Simulation summary

Formula  Space group  Method  ΔE_f [eV/atom]
Ba2AgZn3Ga4  P-4m2  r2SCAN  -0.35
Na5BaTaP4  Cc  r2SCAN+rVV10  -0.73
CsKCaBr4  I4mm  r2SCAN+rVV10  -2.12
Fe2HCl6  P-1  r2SCAN+U+rVV10  -0.89
LaCl2F  C2/c  r2SCAN  -3.35
Zr3RhSe  Cmcm  r2SCAN  -0.91
Ca2NiPtP2  Pmc2_1  r2SCAN  -1.15
Tl2ZnSnTe4  I-42m  r2SCAN+rVV10  -0.37
BaPt5  P6/mmm  r2SCAN  -0.57
ErYCBr2  P3m1  r2SCAN+rVV10  -1.57
Rb2Tl3Br5  C2/m  r2SCAN+rVV10  -1.31
C10H15N3O4  Pc  r2SCAN+rVV10  -0.28
KLi2TiCl6  P-1  r2SCAN+U+rVV10  -2.04
SrSn4Se6  P1  r2SCAN+rVV10  -0.73
RbGaUBr6  P-31c  r2SCAN+U  -1.49
FePt2Be  P4/mmm  r2SCAN  -0.57
La3IrGa3Sn2  P-62m  r2SCAN  -0.77
BaMn2Si2O7  C2/c  r2SCAN+U  -2.87
C14H10Li2O6  P2_1/c  r2SCAN+rVV10  -0.56
Sc6MgIn  P4/mmm  r2SCAN  -0.16
CsLiPuS3  P2_1/m  r2SCAN+rVV10  -1.71
K4(H3AsO4)(HSO4)2(SO4)  P-1  r2SCAN  -1.62
Ba2PtTiO6  Fm-3m  r2SCAN  -2.56
Hf4Fe2Ga5  P2/m  r2SCAN  -0.35